rubidium molybdenum fluoride (Rb3MoF6) (P21/c) | r²SCAN+U | heat of formation -2.98 eV/atom
C7H12O2 (P21) | r²SCAN+rVV10 | K0 12 GPa
La3AsO3 (R-3) | r2SCAN meta-GGA | distance to the convex hull 83 meV/atom | cohesive energy (E_coh) 6.38 eV/atom | ρ_calc 5.71 g cm⁻³
KIn3S5 (C2/m) | r2SCAN meta-GGA | electron density-of-states effective mass 0.25 m_e | conduction-band effective DOS at 300 K 3.1e+18 cm^-3 | ΔE to next CB 0.54 eV | valence-band hole effective mass 1.5 m_e | m*_DOS,h 3.9 m_e | NV (300 K) 1.9e+20 cm^-3
Co4Pt (Imma) | r2SCAN meta-GGA | average partial charge on cobalt by Bader partitioning 0.24 e | average partial charge on platinum by Bader partitioning -0.94 e
SrMgPt intermetallic (P-62m) | r2SCAN meta-GGA | real relative permittivity (n² − k²) at 633 nm -9.8 | optical dielectric constant (imaginary part, 633 nm) 15
molybdenum manganese phosphide (MoMnP) (P21/m) | r2SCAN meta-GGA | Bader volume averaged over Mo sites 13.7 Å³ | Bader volume averaged over Mn sites 9.8 Å³ | Bader volume averaged over P sites 14.6 Å³
BaRhAl9 intermetallic (P63/mmc) | r2SCAN meta-GGA | abs. cross section per particle volume (small sphere in water, 400–700 nm) 10 μm²/μm³ | abs. cross section per particle volume (small sphere in water, 700–1350 nm) 3.3 μm²/μm³
Hf7Co2Bi2 intermetallic (Imm2) | r2SCAN meta-GGA | ħω_p (intraband, unscreened) 3.62 eV | lowest principal unscreened plasma frequency 1.44 eV | lowest volume plasmon energy Ep 17.77 eV | absorptance averaged over the solar spectrum in the opaque limit 46 % | visible transmittance T_vis at a film thickness of 10 nm 26 % | energy width ΔE of the hyperbolic window 0.00 eV
AgIrAsO6 (P-31c) | r2SCAN meta-GGA | fractional change in magnetic moment per fractional change in volume 3.35 | inverse volume compressibility 72.0 GPa
InMoSbO6 (P42nm) | r2SCAN meta-GGA | average partial charge on indium by Bader partitioning 2.04 e | average partial charge on molybdenum by Bader partitioning 2.37 e | average partial charge on antimony by Bader partitioning 3.04 e | average partial charge on oxygen by Bader partitioning -1.24 e
C22H24N4O4Zn (P-1) | r²SCAN+rVV10 | K0 14 GPa
TcBr2 (C2/m) | r²SCAN+rVV10 | b-axis hole effective mass 1.4 m_e | hole effective mass at 3° from the c axis 36 m_e
Mg3Au12In intermetallic (P4/mmm) | r2SCAN meta-GGA | average interband ε₂ between 800 and 2500 nm 18
Li3Cr2PaTe6 (C2/m) | r²SCAN+rVV10 | total DOS at the Fermi energy calculated with SOC 0.32 per eV per atom
KNaTaCl6 (P-31c) | r²SCAN+rVV10 | electron effective mass in the ab plane 4.8 m_e | effective electron mass in the c direction 8.2 m_e
Ti6SnBi2 intermetallic (P-62m) | r2SCAN meta-GGA | average interband ε₂ between 800 and 2500 nm 43
strontium titanium rhodium phosphide (SrTiRhP2) (I-4m2) | r2SCAN meta-GGA | K0 81 GPa
V2RhAu intermetallic (P4/mmm) | r2SCAN meta-GGA | imaginary part of the interband dielectric function at 0.5 eV 63 | imaginary part of the interband dielectric function at 0.75 eV 47 | imaginary part of the interband dielectric function at 1 eV 44 | imaginary part of the interband dielectric function at 1.25 eV 39 | imaginary part of the interband dielectric function at 1.5 eV 33 | imaginary part of the interband dielectric function at 2 eV 29
barium yttrium silver sulfide (BaYAgS3) (P21/m) | r²SCAN+rVV10 | rate of change of the band gap with pressure -30.6 meV/GPa | theoretical volume deformation potential of the band gap aV 1.59 eV | theoretical direct-gap volume deformation potential aV 1.11 eV | inverse volume compressibility 51.9 GPa
Ce2NpO6 (P-3m1) | r2SCAN meta-GGA | net magnetic moment μ 0.33 Bohr magnetons per atom
BaTi(AsO4)2 (P-3) | r²SCAN shifted to the HSE06 gap | photon energy at which the direct absorption coefficient reaches 1 μm⁻¹ 4.78 eV | theoretical absorption onset energy minus bandgap 0.17 eV | photon energy at which the direct absorption coefficient reaches 10 μm⁻¹ 5.03 eV | direct optical absorption coefficient α at λ = 589 nm 0.00 per μm | photovoltaic efficiency limit of a 0.5 μm film from direct optical transitions 0.0 %
Cu2NbO8SmSr2 (I4/mcm) | r²SCAN+U | maximum sphere-projected spin moment ms without 4f moments 0.60 μ_B | average spin splitting in the highest 1 eV of occupied states 0.003 eV | mean spin splitting ⟨ΔEs⟩ of the empty bands (lowest 1 eV) 0.00 eV | energy difference E_non-AM − EAM between the most stable non-altermagnetic and altermagnetic orders 0.0 meV per magnetic atom
ThSc4Mg3 intermetallic (P4/mmm) | r2SCAN meta-GGA | abs. cross section per particle volume (small sphere in water, 400–700 nm) 18 μm²/μm³ | abs. cross section per particle volume (small sphere in water, 700–1350 nm) 5.6 μm²/μm³